Calculated properties

With r2SCAN, we obtain for a Ga atom (neighbours O at 1.80, 1.86 and 1.98 Å; H at 1.55 Å; nearest metal Zn at 2.77 Å; 1.55 Å from the defect) at an O vacancy holding one H (charge -1; as H on metal; the missing O was bonded to 2 Ga and 1 Zn; nearest metals Ga at 1.6 Å, Zn at 1.6 Å, Ga at 1.9 Å, Zn at 3.6 Å and Ga at 3.8 Å) in am-InGaZnO4 (remark: such values missed their lab check; a learned potential made the glass; metals trap two of the electrons, and in HSE06 such forms are almost never as stable as charge +1; includes a lasting rearrangement of the glass; the sign means little, as η is near 1) a ⁷¹Ga C_Q of 29.1 MHz and an asymmetry ηQ of the quadrupole coupling tensor of 0.90.